DFT results

Calculations on the nearest metal to an H on metal at interstitial H (charge -1) in amorphous InGaZnO4 (cooled at 270 K/ps) with HSE06 ΔSCF on r2SCAN geometries (remark: not checked against measurements; a learned potential made the glass; without the cell's charged background, about 0.2 eV higher per unit of positive charge; some sites include a lasting rearrangement of the glass; most sites probably have a lower form) yield a site-averaged Ga 2p CLS (12 Ga sites, site BE minus mean Ga BE in the defect-free film) of -0.33 eV, a minimum Ga 2p core-level binding-energy shift over 12 Ga sites (relative to the Ga mean in the defect-free film) of -0.65 eV, a ΔBE(Ga 2p) relative to the Ga mean in the defect-free film (max of 12 Ga sites) of 0.16 eV, a relative Ga 2p binding energy (Ga mean in the defect-free film set to zero), mean across the 5 sites with 3 O + 1 H coordination of -0.31 eV, a relative Ga 2p binding energy (Ga mean in the defect-free film set to zero), mean across the 7 sites with 4 O + 1 H coordination of -0.35 eV and a site-averaged In 3d CLS (6 In sites, site BE minus mean In BE in the defect-free film) of -0.08 eV.
Calculations on the reaction [C2H3O2]* + Ru(dmpd)2 → dmpd* + [C2H3O2]Ru(dmpd)* (Ru(dmpd)2 = bis(2,4-dimethylpentadienyl)ruthenium) at a full inhibitor layer of acetic acid (bound by AcOH → C2H3O2* + ½ H2; 7.6 per nm²), less one molecule per cell, on bare Ru(0001) slab (1.57 nm² cell, gas at 10 Pa) with transition-state theory on rev-vdW-DF2//r2SCAN+rVV10 (remark: not checked against measurements; from a constrained structure, not a true saddle; with estimated vibrations) yield a log10 of the surface reaction rate constant relative to the adsorbed state, k in s⁻¹, T = 250 °C of -39.6.
With PBEsol ΔSCF on r2SCAN+rVV10 geometries, we obtain for an N atom (in C7H19HfN2O; bonded to 2 C and Hf; one of 2 alike) of the adsorbed product of the step O-Hf(NEtMe)3* + MeOH → O-Hf(NEtMe)2(OMe)* + HNEtMe (earlier: Hf(NEtMe)4 binds at O-H and loses NEtMe as HNEtMe) on α-cristobalite SiO2(101) with 4.9 single silanols per nm² (coverage 0.61 per nm²) (remark: not checked against measurements; the product may have lower forms) a N 1s core-level shift relative to N bonded to 2 C and one Hf in gas-phase Hf(NEtMe)4 of -0.15 eV.
Calculations on WF6 adsorbed on the clean m-HfO2(-111) surface (coverage 0.76 per nm², intact) with r2SCAN+rVV10 (remark: at best metastable, as a reacted form is lower in r2SCAN+rVV10) yield a shortest F(adsorbate)-Hf(surface) bond length of 2.12 Å, a shortest W(adsorbate)-O(surface) bond length of 1.83 Å and a largest Δr(W–F) upon adsorption of 0.303 Å.
With r2SCAN+rVV10, we obtain for the reaction HBr(g) → Br(surface) + 1/2 H2(g) on Br/Si(100), coverage 8.5 Br nm⁻², adsorbed on the clean p(2×2) buckled-dimer reconstruction (1.18 nm² cell) (remark: this method missed its lab check on metals; a rebuilt layer, which a real surface needn't reach) a mean reaction energy between zero coverage and this coverage of -1.49 eV.